First-principles data

cubic BaCaY$_{4}$O$_{8}$ (space group No. 216)
functional: AK13
calculated band-gap energy: 5.12 eV

rhombohedral Li$_{8}$NbO$_{6}$ (space group No. 148)
functional: LAK
remark: doubtful: a missing or small moment may come from starting with too little spin, or none
near-Fermi-level density of states (DOS, window half-width ≈ 0.4 eV): 0.382 states/eV per atom

hexagonal Sr$_{2}$Cu$_{3}$Al$_{6}$ (space group No. 189)
functional: v2-sregTM
remark: doubtful
near-Fermi-level density of states (DOS, window half-width ≈ 0.4 eV): 0.418 states/eV per atom

rhombohedral Ag$_{6}$Al (space group No. 148), (11-20) slab, 7.6 Å thick film
functional: PBEsol
surface energy γ: 1.21 J/m^2

monoclinic W$_{2}$Ru$_{3}$Ir$_{3}$ (space group No. 6), neutral Vac$_{Ir}$ center (site 2 of 3), simulation box of 32 atoms
functional: r²SCAN
mean outward NN displacement Δr around the defect: -0.023 Å
displacement d$_{max}$ of the most displaced host atom: 0.048 Å

tetragonal Ta$_{5}$Nb$_{3}$C$_{8}$ (space group No. 123), neutral Vac$_{C}$ center (site 4 of 4), pure-element reservoirs, 32-atom supercell
functional: PBEsol
remark: doubtful
energy of formation: 0.62 eV

monoclinic CsRbIn$_{2}$O$_{2}$ (space group No. 8), (010) slab, 5.3 Å thick film
functional: PBEsol
remark: doubtful: the cells may differ in a second way, such as a distortion that only some of them made, so their differences needn't come from the stated change
VBM depth below vacuum: 2.87 eV

monoclinic AsP (space group No. 10), isolated sheet, 1-layer slab
functional: HSE06+D3(BJ)
remark: doubtful: this k-mesh is coarse for a metal
VBM depth below vacuum: 6.25 eV

rhombohedral Bi$_{2}$FeAlO$_{6}$ (space group No. 148), neutral Al$_{Fe}$ center, simulation box of 40 atoms
functional: PBEsol+DMFT
remark: not the ground state
maximum PM-phase persistent d-shell moment: 4.722 Bohr magnetons
instantaneous d-shell moment (maximum over sites): 4.747 Bohr magnetons

Y6AsN2S2 (space group C2/m), (110) surface, 15.9 Å film
functional: MS-B86bl
near-Fermi-level density of states (DOS, window half-width ≈ 0.2 eV): 0.417 states/eV per atom

monoclinic BaCa$_{3}$La$_{2}$N$_{4}$ (space group No. 6)
functional: vdW-DF-cx
near-Fermi-level density of states (DOS, window half-width ≈ 0.4 eV): 0.253 states/eV per atom

orthorhombic Ti$_{8}$InPbSn$_{2}$ (space group No. 44)
functional: PET-OMAD-S (machine-learned potential)
cell volume per atom: 18.0 Å³/atom

Rb$_{3}$HCl$_{2}$, (11-20)-oriented film, approximately 9 Å thick, {110} in cubic notation, with cesium replacing the outermost rubidium
functional: r²SCAN
EA: 0.52 eV

cubic Ca$_{6}$Sn$_{2}$O (space group No. 225)
functional: SevenNet-l3i5+D3(BJ) (machine-learned potential)
cell volume per atom: 25.6 Å³/atom

In5Ga3Te4Se4 (space group Cm)
functional: HSE12s
calculated lowest direct bandgap: 0.895 eV
hole conductivity effective mass (directional harmonic mean): 0.342 m₀

orthorhombic YMoO$_{3}$ (space group No. 62), (100) slab, 11.8 Å thick film
functional: PBEsol+DMFT
remark: not the ground state
maximum PM-phase persistent d-shell moment: 2.642 Bohr magnetons
instantaneous d-shell moment (maximum over sites): 2.844 Bohr magnetons

rhombohedral RuCoNi$_{2}$ (space group No. 166), (11-20) slab, 7.6 Å thick film
functional: HSE06
remark: doubtful
E$_{vac}$ − E$_{F}$: 4.07 eV

BiSb5Se4S2Te3 (space group P1)
functional: r²SCAN
remark: doubtful: it includes the strain energy of another functional's geometry
energy of mixing ΔE$_{mix}$ (reference states: Bi$_{6}$Se$_{4}$S$_{2}$Te$_{3}$ and Sb$_{6}$Se$_{4}$S$_{2}$Te$_{3}$, both in space group P-1): -0.044 meV/atom

hexagonal Sc$_{2}$RuAl$_{3}$ (space group No. 194), Cd$_{Al}$ center, 16.7% Cd-doped
functional: PBEsol
remark: doubtful: the average over energy may be far from the value at the Fermi level itself, and can even change the other way
near-Fermi-level density of states (DOS, window half-width ≈ 0.4 eV): 0.666 states/eV per atom

tetragonal SrCaSb (space group No. 139), Pb$_{Sb}$ center, site fraction 1/10
functional: vdW-DF-cx
total magnetic moment per cell: 1.001 Bohr magnetons
largest on-site spin moment: 0.026 Bohr magnetons

tetragonal Cu$_{2}$FeSnS$_{4}$ (CFTS) (space group No. 121), (100) slab, 5.4 Å thick film
functional: r²SCAN
remark: not the ground state
magnetic moment per atom: 0.50 μB/atom

orthorhombic Ca$_{2}$Ti$_{2}$SO$_{5}$ (space group No. 42)
functional: HSE06
mean bond length at the S site for 2-fold coordination: 2.512 Å

trigonal Ba$_{2}$NH (barium nitride hydride) (space group No. 164)
functional: WC
calculated lowest direct bandgap: 1.431 eV

Heusler ScCu$_{2}$Ga, (110) slab, 4.3 Å thick film
functional: PBEsol
E$_{vac}$ − E$_{F}$: 3.76 eV

triclinic Ba$_{5}$Bi$_{2}$P (space group No. 2), Se$_{P}$ center, site fraction 1/4
functional: HSEsol
near-Fermi-level density of states (DOS, window half-width ≈ 0.4 eV): 0.533 states/eV per atom

trigonal Zr$_{2}$Ti$_{3}$NbN$_{6}$ (space group No. 156), Hf$_{Zr}$ center (site 1 of 2), site fraction 1/8
functional: LDA
near-Fermi-level density of states (DOS, window half-width ≈ 0.4 eV): 0.398 states/eV per atom

hexagonal La$_{4}$Zn$_{3}$Si$_{5}$ (space group No. 187), Cu$_{Zn}$ center (site 1 of 2), site fraction 1/9
functional: HSE06
energy of substitution: 0.13 eV

Ti4Ni2O (space group Fd-3m)
functional: HSE06
E$_{f}$: -1.13 eV/atom

orthorhombic MgNiSn$_{2}$ (space group No. 65), Fe$_{Ni}$ center, site fraction 1/9
functional: MACE-MPA-0 (machine-learned potential)
energy of substitution: 0.95 eV

tetragonal ZrTa$_{5}$Nb$_{4}$ (space group No. 123), (101) slab, 9.7 Å thick film
functional: PBEsol
E$_{vac}$ − E$_{F}$: 3.80 eV

monoclinic Ga$_{3}$Al$_{2}$N$_{2}$As$_{3}$ (space group No. 8), neutral Vac$_{Ga}$ center (site 3 of 3), pure-element reservoirs, 40-atom supercell
functional: optB86b-vdW
remark: doubtful: it includes the strain energy of another functional's geometry
energy of formation: 1.87 eV

cubic Mg$_{6}$CrS$_{8}$ (space group No. 225)
functional: r²SCAN
near-Fermi-level density of states (DOS, window half-width ≈ 0.4 eV): 0.501 states/eV per atom
spin polarization around the Fermi energy: 45.97 %
largest on-site spin moment: 2.769 Bohr magnetons